Within LAK, Sr2Si5N8 (#31) is found to have a ΔE_f of -1.3 eV atom⁻¹.